Compound	Space group	System	Functional	VBM depth below vacuum [eV]
AgIn2AsS2	I-4m2	(116) surface, ending in AgIn2AsS2 over AgIn2AsS2, from the bulk band edges	HSE06	5.7
kröhnkite (Na2Cu(SO4)2·2H2O)	-	(010) surface plane, H termination above O, from the bulk band edges	r²SCAN	6.6
VIrGe	F-43m, No. 216	(100) surface plane, Ir termination above VGe, from the bulk band edges	r²SCAN	5.0
BaYCuSe3	Cmcm, No. 63	(010) surface plane, half a layer of Ba termination above half a layer of Ba and 2 Se, from the bulk band edges	HSE06	2.6
Sb2AsS2	C2/m, No. 12	(100) surface plane, Sb termination above S and AsS, from the bulk band edges	HSE06	4.2
BaCaGeS4	P2_1/m, No. 11	(001) surface plane, Ba termination above S, from the bulk band edges	HSE06	3.9
Ag3In2(PO4)3	C2/c, No. 15	(010) surface plane, half a layer of Ag4O4 termination above 2 O, from the bulk band edges	HSE06	7.6
half-Heusler ZrPtSn	-	(111) surface plane, Zr termination above Pt, from the bulk band edges	r²SCAN	3.5
Cu2ZnSiSe3S	Cm, No. 8	(001) surface plane, half a layer of Cu termination above SeS, from the bulk band edges	r²SCAN	4.8
AgVP2Se6	P1, No. 1	(001) surface plane, 3 Se termination above P, from the bulk band edges	HSE06	5.9
low-temperature monoclinic BaBiO3	P2_1/c, No. 14	(001) surface plane, O termination above 2 Ba, from the bulk band edges	r²SCAN	2.6
ZnBeTe2	Pmn21	(100) surface, ending in ZnBeTe2 over ZnBeTe2, from the bulk band edges	HSE06	5.5
brannerite-type CuV2O6	C2/m, No. 12	(010) surface plane, half a layer of CuV2O6 termination above CuV2O6, from the bulk band edges	r²SCAN	7.3
Ba2SrAs4	Fdd2, No. 43	(100) surface plane, As termination above As and Ba2Sr, from the bulk band edges	HSE06	3.6
CeHf7O16	P-1, No. 2	(11-3) surface plane, 4 O termination above 4 O and 3 O, from the bulk band edges	r²SCAN	7.1
Mg4W2O9	C2/c, No. 15	(100) surface plane, Mg2O termination above 2 O and W2O2, from the bulk band edges	r2SCAN+U	3.3
Sc3GaO6	R-3	(10-11) surface, ending in half a plane of Sc over O and O, from the bulk band edges	HSE06	6.7
Ba2CaC6O6N6	R-3	(0001) surface, ending in Ba over C3O3N3, from the bulk band edges	HSE06	6.7
Sr2BN2I	P21/m	(001) surface, ending in N over B, from the bulk band edges	r²SCAN	4.6
Sr3V2H2O5	Immm, No. 71	(001) surface plane, O termination above Sr, from the bulk band edges	r²SCAN	1.9
Hg(OH)F	P2_12_12_1, No. 19	(010) surface plane, OF termination above Hg2H2, from the bulk band edges	r²SCAN	7.0